{"formula": "ZrGe2Si3N8", "sg": "C2, No. 5", "xc": "DFT (PBEsol)", "electron band mass [m_e]": 0.45}
{"formula": "alpha-silicon nitride", "case": "+0.8% biaxial strain in the (11-20) plane", "xc": "DFT (PBE)", "electron band mass [m_e]": 0.67, "lab value": "Si3N4 (amorphous): electron mass 0.5 m_e (film, approximate value)"}
{"formula": "Ba2ZrPbO6", "sg": "Fm-3m, No. 225", "case": "-3% biaxial strain in the (001) plane, other dimensions held", "xc": "PBE+rVV10L", "remark": "doubtful", "electron band mass [m_e]": 0.37}
{"formula": "TiSi3O8", "sg": "C2, No. 5", "xc": "PBE+rVV10L+U", "electron band mass [m_e]": 5.71}